Simulation summary

Task: estimate the HSE result for La4RhPtTe2 (P2/m).
Answer: DOS within ~0.4 eV of E_F 0.513 states/eV per atom

Task: estimate the AM05 result for B-site Ga in AlB2-type scandium diboride (on 1 of 16 sublattice sites).
Answer: DOS within ~0.4 eV of E_F 0.319 states/eV per atom

Q: What does AM05 give for Pd2CuIn (P4/mmm)?
A: The DOS within ~0.4 eV of E_F is 0.248 states/eV per atom.

Task: estimate the GGA-PBEsol result for Cd substituting for As in Cu3AsS4 (I-42m) (1 in 4).
Answer: DOS within ~0.4 eV of E_F 0.444 states/eV per atom